DFT results

According to r²SCAN+U+rVV10, cubic Cs2RbCoCl6 [#225] has a formation energy of -1.68 eV per atom. According to r2SCAN, ScNi2Si [P63/mmc] has a formation energy of -0.75 eV per atom. At the r²SCAN+U level, monoclinic Na2Ni2TeO6 [#12] shows a formation energy of -1.55 eV per atom. At the r2SCAN level, Y2Mg2Cu [Ibam] shows a formation energy of -0.09 eV per atom. At the r2SCAN level, La2CoZnN [P4/mmm] shows a formation energy of -0.64 eV per atom. At the r2SCAN level, orthorhombic Ta3Ga [#63] shows a formation energy of -0.18 eV per atom. According to r2SCAN, Ru2TiSi [P4/mmm] has a formation energy of -0.89 eV per atom. At the r²SCAN+U level, NdNiO2 [P4/mmm] shows a formation energy of -2.37 eV per atom.